Relaxed structures from a DFT study of interstitial O near the interface of amorphous Al2O3 on amorphous InGaZnO4

They can include metastable forms and reference structures, such as a clean host or a free molecule. Learned potentials proposed many of the starting structures, and made any amorphous part.

A periodic cell (Al52Ga20In20O159Zn20, charge -2), relaxed in HSE06:
271
Lattice="11 0 0 0 11 0 0 0 25.6374" pbc="T T T"
O 9.999 4.643 0.286
O 7.57 9.438 0.282
In 2.657 3.979 0.419
O 5.687 7.158 0.466
Zn 3.606 0.606 0.629
Ga 8.426 3.608 0.576
O 10.847 10.684 0.777
Zn 6.804 0.068 0.965
Ga 5.866 5.267 0.982
O 1.473 7.824 0.959
O 5.885 3.189 1.113
In 3.668 7.466 1.099
In 9.398 9.181 1.133
O 7.702 5.107 1.32
O 3.959 5.353 1.254
In 0.016 6.235 1.274
Zn 0.048 3.109 1.565
Zn 1.357 9.716 1.58
O 3.223 9.991 1.638
O 3.353 2.226 1.733
O 9.256 2.459 1.836
O 1.158 4.597 2.129
O 0.83 1.432 2.367
O 5.599 0.334 2.478
Ga 5.361 2.203 2.524
O 9.533 7.461 2.479
O 8.61 10.719 2.492
Ga 10.264 0.57 2.835
O 6.108 5.898 3.1
Zn 8.121 5.867 3.056
O 4.158 7.89 3.076
Ga 2.388 1.931 3.309
O 0.213 9.754 3.342
In 4.087 10.016 3.544
Zn 8.669 2.889 3.643
O 0.929 6.774 3.572
O 6.912 2.176 3.763
Ga 10.596 8.03 3.907
O 4.43 2.837 3.989
Zn 4.862 4.779 3.994
Ga 1.362 4.964 3.985
In 7.244 0.033 4.177
Zn 2.736 7.257 4.217
O 9.156 4.629 4.26
O 1.62 3.152 4.439
In 5.884 7.495 4.431
O 2.765 0.498 4.458
O 9.948 1.495 4.496
O 3.122 5.382 4.647
O 5.828 9.55 4.578
Zn 1.292 10.147 4.941
O 7.818 7.035 5.094
O 2.778 8.917 5.152
Ga 5.714 2.546 5.415
O 8.589 10.09 5.52
Zn 0.072 3 5.648
O 6.119 4.361 5.602
O 10.575 8.165 5.699
O 0.793 4.995 5.913
O 6.656 1.073 6.007
In 8.168 5.129 5.992
O 4.964 6.976 6.238
In 9.659 0.585 6.414
In 2.75 4.074 6.364
Zn 2.848 0.971 6.529
O 4.193 2.405 6.609
In 8.617 8.304 6.619
Zn 0.244 6.626 6.733
O 0.641 10.751 6.682
In 3.724 8.409 6.949
O 1.52 2.494 7.117
O 9.747 2.642 7.062
O 4.111 10.514 7.266
Zn 5.56 5.448 7.388
O 9.371 6.394 7.402
O 1.654 7.795 7.649
In 6.358 10.905 7.657
O 7.421 4.494 7.839
O 7.045 8.915 7.874
Ga 0.76 9.421 7.942
O 3.927 4.539 8.026
O 8.434 0.474 8.152
In 8.078 2.6 8.486
Ga 4.387 2.739 8.531
O 6.083 1.931 8.674
In 0.275 2.995 8.749
O 10.087 9.098 8.695
Zn 8.591 5.53 9.03
O 4.112 8.472 9.035
Ga 3.841 10.395 9.156
O 3.371 1.272 9.296
O 5.856 6.213 9.268
O 1.922 9.877 9.355
O 9.464 3.793 9.616
Zn 2.246 7.729 9.627
In 6.199 8.229 9.64
O 10.917 1.174 9.69
O 5.66 10.449 9.8
O 1.709 3.859 9.978
In 9.345 10.912 9.959
Zn 1.642 0.596 10.187
Ga 9.983 7.91 10.172
O 8.349 7.039 10.257
O 4.582 3.479 10.36
Ga 4.692 5.327 10.358
O 0.51 6.965 10.421
Zn 6.112 1.31 10.561
O 8.083 1.475 10.629
O 3.221 6.481 10.771
Ga 2.935 2.975 11.138
O 9.77 9.386 11.335
In 1.288 5.33 11.545
In 9.26 2.824 11.652
O 2.223 1.418 11.796
O 3.389 9.359 11.924
O 5.468 5.947 12.026
Zn 7.562 6.23 11.954
Ga 4.241 7.529 12.016
O 5.901 8.51 11.95
O 10.993 3.715 12.151
O 5.285 1.242 12.283
O 2.915 4.255 12.449
O 8.176 4.478 12.399
Zn 5.019 10.352 12.392
O 10.211 1.176 12.886
Ga 9.832 8.891 13.108
Ga 1.037 1.287 13.172
O 8.325 7.727 13.207
Zn 4.388 4.895 13.435
Ga 2.317 9.114 13.409
O 0.595 8.249 13.456
O 0.687 5.568 13.641
O 3.322 7.319 13.562
Ga 5.981 2.047 13.74
Ga 6.718 8.423 13.751
O 7.825 2.179 13.879
Al 0.07 3.97 13.889
O 5.923 3.856 14.04
O 1.565 10.748 14.025
Al 7.84 4.031 14.069
O 6.3 10.175 14.071
O 1.129 2.659 14.371
O 9.555 9.901 14.592
Al 0.731 6.926 14.658
In 9.35 1.036 14.827
O 9.568 3.86 14.842
O 7.544 5.535 15.046
O 5.814 7.57 15.216
O 3.139 9.187 15.163
O 5.375 1.423 15.414
O 4.207 5.661 15.395
Al 3.707 7.465 15.371
O 10.27 7.177 15.593
Al 6.253 10.9 15.68
Al 5.913 5.606 15.834
O 2.041 6.714 15.767
Al 1.995 10.395 15.769
O 3.145 3.381 15.931
Al 9.9 8.915 16.024
Al 1.458 2.516 16.147
Al 8.713 6.431 16.068
O 7.896 0.236 16.244
Al 2.567 5.037 16.194
O 2.28 0.985 16.366
O 10.612 1.86 16.393
O 8.272 8.192 16.363
Al 4.654 2.7 16.485
O 0.79 4.24 16.468
O 0.497 9.608 16.457
Al 9.93 3.537 16.688
O 5.831 4.03 16.817
O 5.59 9.71 16.772
Al 6.577 8.178 16.906
O 8.173 2.718 17.183
O 8.997 5.079 17.198
O 4.054 7.636 17.321
O 6.745 6.338 17.356
Al 7.395 4.215 17.622
O 2.757 10.109 17.686
Al 7.979 1.086 17.796
Al 4.26 9.299 17.852
O 4.328 1.838 17.968
O 2.695 5.219 17.956
Al 2.664 0.994 18.214
O 1.589 2.509 18.184
Al 1.047 9.512 18.179
Al 1.205 4.305 18.521
Al 2.916 6.866 18.471
O 10.33 3.432 18.566
O 1.493 7.873 18.627
O 6.559 0.483 18.656
O 6.864 8.466 18.667
O 10.293 9.018 18.675
O 9.415 0.764 18.772
Al 10.963 1.772 18.805
O 0.144 5.701 18.833
O 0.922 0.17 18.903
Al 7.287 6.782 19.105
O 7.609 4.537 19.336
Al 9.529 4.98 19.252
Al 10.776 7.357 19.306
O 9 6.751 19.373
Al 5.138 1.361 19.489
O 4.654 9.362 19.567
Al 9.57 10.264 19.698
Al 6.441 9.859 19.792
O 3.386 0.753 19.938
O 3.625 6.704 20.088
O 1.881 4.285 20.343
O 6.075 6.232 20.25
O 5.973 2.689 20.422
O 8.066 10.151 20.501
O 0.484 1.876 20.599
Al 6.232 4.48 20.688
Al 1.056 0.151 20.785
O 2.062 9.66 20.779
O 5.633 0.227 20.9
O 9.908 4.685 21.013
O 0.208 7.367 21.018
Al 3.817 10.249 20.986
Al 3.031 5.404 21.104
Al 5.076 7.473 21.082
O 10.507 10.326 21.143
O 6.391 8.673 21.395
Al 1.346 3.063 21.523
O 4.435 4.449 21.65
Al 1.743 8.137 21.737
Al 6.606 1.52 21.755
Al 0.23 5.739 21.9
O 3.756 8.503 21.948
O 8.252 2.154 22.021
Al 8.837 3.878 22.13
Al 7.707 9.585 22.13
O 7.279 4.748 22.16
O 2.041 6.371 22.203
O 2.731 2.325 22.397
O 1.144 0.237 22.596
O 0.796 4.164 22.745
O 5.247 6.698 22.848
O 3.975 10.912 22.841
Al 4.178 3.196 22.871
Al 10.72 10.1 22.911
O 7.112 0.053 23.011
O 9.151 9.023 23.028
O 5.642 2.217 23.104
Al 2.565 0.803 23.323
O 10.192 6.032 23.329
O 0.875 8.635 23.35
Al 6.582 5.731 23.477
Al 4.319 8.029 23.534
Al 8.789 1.767 23.726
O 9.528 3.413 23.683
Al 5.49 10.909 23.771
Al 9.368 7.45 23.875
O 10.084 0.564 24.04
O 7.632 7.074 24.127
O 5.514 9.156 24.209
Al 10.942 4.401 24.352
O 3.97 3.224 24.622
O 6.221 4.596 24.729
Al 1.333 7.488 24.748
O 3.109 7.736 24.694
O 2.126 0.549 24.984
Al 5.82 2.753 24.974
O 7.691 2.224 25.086
O 1.229 5.64 25.078
Al 6.664 8.187 25.154
O 5.387 0.797 25.31
Al 0.426 0.975 25.259
O 0.728 2.78 25.317
O 10.226 7.775 25.385

A periodic cell (Al52Ga20In20O159Zn20, charge -2), relaxed in HSE06:
271
Lattice="11 0 0 0 11 0 0 0 25.6374" pbc="T T T"
O 5.292 6.974 0.043
Ga 8.251 3.697 0.209
O 0.207 9.911 0.197
In 2.474 3.87 0.469
Zn 6.888 0.275 0.637
Zn 3.51 0.54 0.653
Ga 5.478 5.232 0.923
O 8.993 5.268 0.855
In 3.449 7.459 1.05
In 9.152 9.025 1.043
O 5.757 3.22 1.112
In 10.94 6.119 1.139
O 1.344 7.715 1.109
O 3.668 5.321 1.35
O 7.3 7.974 1.479
O 8.976 2.696 1.618
Zn 10.887 2.877 1.632
O 3.267 9.83 1.579
O 0.312 0.955 1.708
O 3.01 2.185 1.653
Zn 1.378 9.655 1.774
Zn 8.048 6.34 2.126
O 0.833 4.453 2.211
O 5.77 0.299 2.293
Ga 5.742 2.119 2.522
O 9.778 7.455 2.475
O 8.737 10.555 2.499
O 6.255 5.562 2.675
O 4.31 7.724 2.982
Ga 10.322 0.249 3.068
In 4.233 9.902 3.427
Ga 2.801 2.034 3.458
Zn 8.792 2.918 3.51
O 0.394 9.708 3.484
O 1.154 6.716 3.722
O 7.098 2.086 3.779
O 4.569 2.677 3.862
Zn 4.985 4.698 3.903
Ga 10.791 7.925 3.921
Ga 1.356 4.876 3.976
In 6.081 7.4 4.111
In 7.357 10.928 4.12
O 2.893 0.369 4.173
Zn 2.977 7.091 4.277
O 1.618 3.023 4.408
O 5.961 9.444 4.449
O 10.069 1.379 4.478
O 9.581 4.225 4.605
O 3.233 5.16 4.558
O 7.881 6.927 4.968
Zn 1.589 10.158 5.014
O 2.984 8.832 5.095
Ga 5.739 2.443 5.446
O 6.189 4.254 5.443
O 8.689 10.067 5.523
Zn 10.96 3.121 5.613
O 10.62 8.119 5.709
In 8.238 5.057 5.867
O 6.649 0.952 5.953
O 0.939 4.978 5.95
O 5.092 6.874 6.014
In 9.798 0.518 6.447
In 2.793 4.029 6.375
In 8.629 8.222 6.515
O 4.201 2.346 6.578
Zn 0.291 6.588 6.724
O 0.838 10.728 6.729
In 3.954 8.34 6.868
Zn 2.773 0.972 7.072
O 9.823 2.517 7.137
O 1.542 2.531 7.197
Zn 5.648 5.424 7.295
O 4.195 10.433 7.268
O 9.381 6.353 7.354
O 1.756 7.735 7.611
In 6.421 10.837 7.644
O 7.448 4.428 7.716
O 7.064 8.823 7.799
Ga 0.862 9.337 7.946
O 4.038 4.517 7.991
O 8.473 0.402 8.148
In 8.12 2.558 8.465
Ga 4.46 2.733 8.537
O 6.125 1.895 8.673
O 10.188 9.091 8.707
In 0.279 2.995 8.799
Zn 8.544 5.518 8.963
O 4.229 8.349 8.974
O 3.378 1.186 9.122
O 5.958 6.129 9.23
Ga 3.923 10.253 9.151
O 2.028 9.803 9.368
Zn 2.311 7.611 9.544
O 9.44 3.797 9.619
In 6.314 8.153 9.631
O 0.006 1.131 9.694
O 5.724 10.384 9.781
O 1.701 3.907 10.003
In 9.416 10.9 9.96
Zn 1.73 0.531 10.196
O 8.361 7.047 10.228
Ga 10.017 7.903 10.17
Ga 4.741 5.309 10.324
O 4.55 3.453 10.36
O 0.535 6.947 10.408
Zn 6.179 1.229 10.559
O 8.129 1.454 10.607
O 3.268 6.452 10.744
Ga 2.902 3.042 11.177
O 9.771 9.367 11.342
In 1.247 5.35 11.586
In 9.231 2.829 11.681
O 2.238 1.446 11.778
O 3.399 9.358 11.905
O 5.486 5.932 11.998
Zn 7.574 6.246 11.963
Ga 4.256 7.521 11.994
O 5.915 8.492 11.955
O 10.978 3.704 12.175
O 5.303 1.216 12.254
O 8.17 4.494 12.411
Zn 5.017 10.333 12.427
O 2.879 4.294 12.496
O 10.192 1.161 12.88
Ga 1.021 1.298 13.15
Ga 9.816 8.908 13.129
O 8.313 7.733 13.217
Zn 4.379 4.931 13.446
Ga 2.308 9.105 13.386
O 3.323 7.318 13.537
O 0.574 8.256 13.462
Ga 5.957 2.044 13.723
O 0.605 5.59 13.656
Ga 6.705 8.419 13.775
O 7.804 2.183 13.85
Al 0.031 3.977 13.921
O 5.897 3.851 14.011
O 1.568 10.755 13.984
Al 7.795 4.044 14.075
O 6.268 10.172 14.081
O 1.08 2.647 14.375
O 9.514 9.909 14.614
Al 0.67 6.946 14.682
In 9.321 1.043 14.83
O 9.514 3.851 14.852
O 7.495 5.557 15.049
O 3.124 9.197 15.135
O 5.769 7.587 15.227
O 5.329 1.437 15.397
O 4.17 5.68 15.398
Al 3.68 7.482 15.365
O 10.217 7.201 15.626
Al 1.983 10.41 15.743
Al 6.201 10.913 15.684
O 2.01 6.737 15.751
O 3.102 3.408 15.925
Al 5.869 5.647 15.854
Al 8.65 6.461 16.09
Al 9.853 8.94 16.075
O 7.841 0.27 16.235
Al 1.426 2.537 16.151
Al 2.519 5.061 16.199
O 2.254 1.002 16.341
O 10.562 1.871 16.426
O 0.736 4.269 16.424
O 8.209 8.221 16.375
O 0.481 9.622 16.416
Al 4.607 2.718 16.479
Al 9.868 3.561 16.693
O 5.779 4.054 16.802
O 5.541 9.729 16.782
Al 6.523 8.202 16.943
O 8.104 2.748 17.213
O 8.93 5.098 17.204
O 4.004 7.657 17.341
O 6.681 6.369 17.368
Al 7.321 4.245 17.642
O 2.725 10.125 17.662
Al 7.903 1.109 17.794
Al 4.221 9.32 17.879
O 4.284 1.872 17.973
O 2.621 5.248 17.964
O 1.542 2.534 18.135
Al 1.004 9.528 18.137
Al 2.62 1.014 18.204
O 10.282 3.457 18.54
Al 1.131 4.317 18.526
Al 2.853 6.896 18.488
O 1.421 7.896 18.611
O 10.216 9.042 18.597
O 6.49 0.513 18.655
O 9.343 0.757 18.744
Al 10.893 1.767 18.714
O 6.765 8.482 18.709
O 0.883 0.177 18.841
O 0.08 5.719 18.851
Al 7.205 6.784 19.148
Al 9.449 5.005 19.249
O 7.498 4.655 19.339
Al 10.707 7.387 19.298
O 8.935 6.795 19.35
Al 5.095 1.422 19.512
O 4.571 9.439 19.599
Al 9.467 10.254 19.666
Al 6.348 9.903 19.832
O 3.316 0.809 19.948
O 3.52 6.752 20.125
O 1.806 4.256 20.33
O 6.003 6.314 20.346
O 5.952 2.773 20.434
O 0.42 1.871 20.491
O 7.983 10.13 20.515
Al 0.982 0.159 20.73
Al 6.171 4.564 20.777
O 2.001 9.677 20.795
O 5.61 0.332 20.916
O 9.767 4.683 20.977
O 0.119 7.41 21.016
Al 3.721 10.294 20.997
Al 2.906 5.423 21.083
O 10.427 10.366 21.084
Al 4.964 7.483 21.238
Al 1.264 3.004 21.459
O 6.224 8.763 21.5
O 4.338 4.506 21.614
Al 6.567 1.652 21.788
Al 1.665 8.145 21.802
Al 0.054 5.755 21.858
O 3.608 8.449 22.086
O 8.215 2.344 22.192
O 1.844 6.275 22.205
Al 7.605 9.622 22.17
O 7.156 4.859 22.309
Al 8.822 4.186 22.401
O 1.023 0.382 22.53
O 2.641 2.425 22.479
O 0.466 3.992 22.652
O 3.891 10.953 22.779
Al 4.095 3.313 22.877
Al 10.594 10.205 22.863
O 7.039 0.156 23.021
O 5.099 6.674 22.962
O 9.071 9.034 22.954
O 5.571 2.382 23.098
O 9.756 5.926 23.109
Al 2.466 0.828 23.299
O 0.732 8.825 23.263
Al 6.503 5.86 23.661
Al 4.176 7.999 23.739
Al 8.59 1.613 23.782
Al 9.225 7.445 23.787
Al 5.376 10.841 23.765
O 9.974 0.539 24.108
O 9.276 3.503 24.137
O 7.525 7.195 24.236
Al 0.033 3.927 24.321
O 5.366 9.175 24.372
O 3.997 3.517 24.636
O 2.759 8.02 24.74
O 2.099 0.575 24.959
Al 5.666 2.679 24.962
O 6.546 4.606 24.986
Al 0.962 8.397 25.003
O 7.457 2.011 25.125
O 5.146 0.87 25.208
O 0.96 5.112 25.212
O 10.223 7.655 25.231
O 0.512 2.574 25.349
O 7.66 9.784 25.429
Al 0.373 0.726 25.469
Al 6.614 8.256 25.456

A periodic cell (Al52Ga20In20O159Zn20, charge +2), relaxed in HSE06:
271
Lattice="11 0 0 0 11 0 0 0 25.6374" pbc="T T T"
O 7.574 9.317 0.178
O 0.327 9.966 0.201
In 2.66 3.98 0.401
O 5.746 7.11 0.588
Zn 3.431 0.662 0.667
O 9.167 5.236 0.82
Zn 6.555 10.786 0.773
In 3.687 7.527 1.004
In 9.435 9.049 1.03
O 5.821 3.195 1.117
O 1.544 7.815 1.117
O 9.053 3.831 1.225
Ga 5.777 5.279 1.158
O 3.884 5.39 1.244
O 8.052 5.882 1.304
Zn 0.021 3.015 1.442
In 0.246 6.259 1.405
O 10.927 1.119 1.528
O 3.391 9.917 1.532
O 2.877 2.295 1.675
Zn 1.524 9.709 1.773
O 5.742 0.295 2.415
O 0.769 4.473 2.372
O 9.775 7.508 2.545
O 8.786 10.395 2.5
Ga 5.968 2.14 2.568
Ga 10.305 0.273 3.007
O 6.214 5.593 3.019
O 4.262 7.78 3.03
Zn 8.358 6.009 3.258
O 7.557 1.895 3.41
O 0.457 9.79 3.43
Ga 2.868 2.12 3.499
In 4.229 9.93 3.471
O 1.088 6.742 3.662
O 4.704 2.64 3.876
Ga 10.818 8.059 3.968
O 2.876 0.41 4.081
Zn 4.95 4.665 4.12
Ga 1.329 4.888 4.087
In 7.356 10.859 4.088
Zn 8.934 2.82 4.215
Zn 2.891 7.159 4.243
O 9.292 4.65 4.316
In 5.923 7.351 4.329
O 10.287 1.365 4.46
O 5.965 9.397 4.464
O 1.716 3.052 4.573
O 3.184 5.239 4.654
O 7.839 6.917 5.038
Zn 1.608 10.285 5.025
O 2.932 8.877 5.118
O 8.69 10.089 5.51
O 6.177 4.13 5.603
Ga 5.522 2.409 5.654
O 10.634 8.198 5.747
O 6.534 0.938 5.817
Zn 0.125 3.096 5.909
O 0.83 5.012 5.963
In 8.245 5.007 6.066
O 5.021 6.87 6.174
In 9.769 0.572 6.399
O 9.3 2.725 6.517
In 2.729 4.124 6.499
O 3.965 2.341 6.646
In 8.642 8.265 6.575
Zn 0.268 6.651 6.793
O 0.848 10.833 6.753
In 3.853 8.379 6.928
Zn 2.57 1.019 7.254
O 4.172 10.466 7.286
O 1.332 2.68 7.409
O 9.384 6.379 7.387
Zn 5.623 5.493 7.476
O 1.735 7.774 7.628
In 6.391 10.87 7.595
O 7.085 8.889 7.828
O 7.389 4.539 7.888
Ga 0.837 9.386 7.95
O 8.515 0.518 8.084
O 4.013 4.519 8.062
In 8.096 2.615 8.42
O 6.089 1.918 8.562
Ga 4.414 2.755 8.632
O 10.156 9.123 8.678
O 4.205 8.392 9.024
Zn 8.584 5.572 9.061
O 3.331 1.222 9.166
In 0.376 3.1 9.236
Ga 3.925 10.289 9.168
O 5.919 6.208 9.336
O 2.008 9.831 9.359
O 9.465 3.796 9.524
Zn 2.311 7.663 9.599
O 0.028 1.117 9.668
In 6.306 8.227 9.675
O 5.733 10.447 9.752
In 9.397 10.938 9.94
O 1.916 3.996 10.13
Ga 10.041 7.944 10.184
Zn 1.717 0.477 10.297
O 8.383 7.1 10.252
O 4.638 3.46 10.435
Ga 4.76 5.332 10.437
O 0.55 6.964 10.398
Zn 6.168 1.263 10.531
O 8.107 1.508 10.537
O 3.265 6.472 10.8
Ga 3.026 3.032 11.334
O 9.793 9.421 11.323
In 1.357 5.429 11.659
O 2.232 1.462 11.809
In 9.139 2.784 11.79
O 5.907 8.547 11.935
O 3.379 9.396 11.89
Zn 7.594 6.292 11.988
Ga 4.262 7.571 12.013
O 10.94 3.722 12.076
O 5.498 5.987 12.078
O 5.267 1.258 12.22
O 8.148 4.522 12.398
Zn 4.984 10.376 12.444
O 2.926 4.297 12.614
O 10.17 1.151 12.855
Ga 9.814 8.941 13.112
Ga 0.991 1.293 13.155
O 8.31 7.774 13.203
O 0.556 8.249 13.432
Ga 2.284 9.109 13.368
Zn 4.436 4.968 13.495
O 3.284 7.346 13.524
O 0.603 5.583 13.648
Ga 5.961 2.05 13.694
O 7.822 2.19 13.759
Al 10.987 3.977 13.842
Ga 6.705 8.453 13.765
O 5.919 3.844 14.035
O 1.516 10.743 13.959
Al 7.778 4.076 14.069
O 6.244 10.2 14.064
O 1.028 2.663 14.344
O 9.497 9.925 14.601
Al 0.653 6.952 14.667
In 9.302 1.043 14.825
O 9.496 3.86 14.82
O 7.486 5.581 15.045
O 3.109 9.219 15.121
O 5.765 7.616 15.213
Al 3.665 7.501 15.339
O 5.329 1.453 15.363
O 4.167 5.701 15.384
O 10.21 7.209 15.611
O 1.994 6.741 15.74
Al 1.945 10.413 15.702
Al 6.177 10.927 15.668
O 3.08 3.397 15.86
Al 5.862 5.673 15.856
Al 1.398 2.533 16.114
Al 2.505 5.045 16.125
Al 8.651 6.471 16.077
Al 9.837 8.947 16.052
O 7.817 0.278 16.221
O 2.223 0.996 16.303
O 10.539 1.871 16.407
Al 4.601 2.744 16.421
O 0.711 4.256 16.432
O 8.206 8.23 16.368
O 0.459 9.634 16.395
Al 9.865 3.568 16.671
O 5.764 4.076 16.795
O 5.536 9.75 16.794
Al 6.523 8.216 16.916
O 8.092 2.753 17.189
O 8.932 5.107 17.198
O 3.98 7.667 17.278
O 6.679 6.384 17.361
Al 7.319 4.253 17.609
O 2.706 10.136 17.671
Al 7.905 1.117 17.771
Al 4.189 9.312 17.828
O 4.275 1.867 17.901
O 2.614 5.215 17.882
Al 2.609 1.01 18.142
O 1.527 2.51 18.116
Al 0.969 9.539 18.106
Al 2.768 6.878 18.329
O 10.267 3.452 18.543
Al 1.137 4.304 18.466
O 1.384 7.907 18.572
O 10.191 9.035 18.578
O 6.494 0.498 18.665
O 9.326 0.774 18.75
Al 10.888 1.769 18.71
O 6.767 8.48 18.697
O 0.851 0.162 18.859
O 0.1 5.705 18.882
Al 7.224 6.773 19.115
Al 9.468 4.998 19.247
O 7.482 4.645 19.322
Al 10.701 7.385 19.282
Al 5.066 1.413 19.423
O 8.942 6.775 19.367
O 4.573 9.312 19.604
Al 9.486 10.259 19.64
Al 6.397 9.923 19.777
O 3.359 0.772 19.871
O 3.513 6.736 19.924
O 1.884 4.243 20.25
O 5.967 6.339 20.291
O 5.901 2.75 20.367
O 0.425 1.872 20.504
O 8.005 10.123 20.508
Al 0.956 0.154 20.735
Al 6.112 4.575 20.667
Al 4.879 7.723 20.689
O 2.022 9.696 20.823
O 5.577 0.272 20.905
O 9.767 4.677 21.024
Al 2.981 5.433 20.97
O 0.125 7.4 21.004
Al 3.722 10.332 20.967
O 10.428 10.318 21.081
Al 1.356 3.008 21.395
O 6.241 8.691 21.423
O 4.391 4.521 21.591
Al 6.486 1.634 21.662
Al 1.674 8.12 21.737
Al 0.186 5.723 21.821
O 3.679 8.343 21.937
O 8.177 2.087 22.123
O 1.965 6.31 22.097
Al 7.648 9.449 22.09
Al 8.732 3.834 22.15
O 7.156 4.691 22.162
O 2.73 2.35 22.358
O 1 0.355 22.555
O 0.69 4.045 22.602
Al 4.139 3.27 22.815
Al 10.633 10.124 22.838
O 3.844 10.875 22.789
O 9.103 8.94 22.965
O 5.572 2.229 23.074
O 7.076 10.928 23.078
Al 2.451 0.842 23.282
O 10.329 5.993 23.346
O 0.781 8.773 23.271
Al 6.608 5.669 23.541
O 5.134 6.502 23.49
Al 8.369 1.099 23.64
Al 4.181 7.924 23.555
Al 5.346 10.783 23.711
Al 9.45 7.39 23.809
O 9.263 3.757 23.851
O 9.898 0.358 24.078
O 7.712 6.982 24.1
Al 0.011 4.254 24.188
O 5.425 9.079 24.221
O 4.025 3.363 24.588
O 2.89 8.045 24.715
O 6.593 4.464 24.88
O 2.058 0.757 24.958
O 7.507 1.846 25.017
Al 5.648 2.569 24.977
Al 1.104 8.417 25.005
Al 6.622 8.04 25.061
O 5.182 0.737 25.238
O 0.252 2.684 25.155
Al 0.279 0.842 25.346
Ga 8.157 3.538 25.264
O 10.325 7.663 25.349
O 1.032 5.133 25.392
